Crystal, Symmetry, Functional, Result
Mg8Pd2Au, C2/m, r²SCAN, imaginary part of the interband dielectric function at 0.5 eV 105; imaginary part of the interband dielectric function at 0.75 eV 61; imaginary part of the interband dielectric function at 1 eV 35; imaginary part of the interband dielectric function at 1.25 eV 22; imaginary part of the interband dielectric function at 1.5 eV 18; imaginary part of the interband dielectric function at 2 eV 13
Pt₂DySi, Pnma, r²SCAN, imaginary part of the interband dielectric function at 3 eV 13; imaginary part of the interband dielectric function at 5 eV 8.2
RuTaSrAs₂, I4̄m2, r²SCAN, imaginary part of the interband dielectric function at 3 eV 11; imaginary part of the interband dielectric function at 5 eV 7.7
Rh₃Ti₂Mg, P4/mmm, r²SCAN, imaginary part of the interband dielectric function at 0.5 eV 73; imaginary part of the interband dielectric function at 0.75 eV 43; imaginary part of the interband dielectric function at 1 eV 31; imaginary part of the interband dielectric function at 1.25 eV 28; imaginary part of the interband dielectric function at 1.5 eV 24; imaginary part of the interband dielectric function at 2 eV 17